Computed values

We ran r2SCAN, for the best-conducting or the mean polarisation on Sc₂PdAu₃ in P4mm (remark: above a zero of ε1 at 1.44 eV that is too damped to count) and found that its first plasmon energy Ep (best-conducting or mean polarisation) is 11.28 eV. We ran r2SCAN on Ti₃SbB₃O₁₃ in R3 and found that its ρ is 4.21 g/cm³ and its cohesion energy is 6.24 eV atom⁻¹. We ran HSE06 on MgAl₄SiP₆ in C222 (temperature: 300) and found that its phonon thermal conductivity along c at 300 K from Boltzmann transport calculations with the HSE06 hybrid functional is 51.74 W/(m K). When TlPb₂InSe₄ in Cmmm is calculated with r2SCAN, the magnetic moment per atom is 0.00 μ_B/atom. We ran HSE06 on delafossite cuprous aluminate in R3̄m (temperature: 300) and found that its HSE06 BTE lattice thermal conductivity κL in the best-conducting direction at 300 K is 76.83 W/(m K), its isotopically pure mean κL at 300 K (HSE06, BTE) is 62.25 W/(m K), its relative weight of the four-phonon channel in the scattering of phonons that carry heat, from HSE06-based Boltzmann transport at 300 K is 8.8 %, its κ-weighted median phonon MFP (HSE06, BTE, 300 K) is 90.4 nm, its κ_lat (a axis, 300 K, HSE06 BTE) is 53.29 W/(m K) and its κph,b (300 K, HSE06 BTE) is 53.29 W/(m K). In the lab, it shows a thermal conductivity of 3.5 W/(m K) (delafossite, 298 K, bulk material). We ran HSE06+D3 on Na4SrSb2 in R-3m and found that its computed energy gap is 1.55 eV. When zincblende copper iodide(100) is calculated with r2SCAN+rVV10 (remark: may be polar), the specific surface energy is 1.11 J/m^2. When sodium hydride in P6₃/mmc is calculated with HSE06, the computed energy gap is 4.43 eV.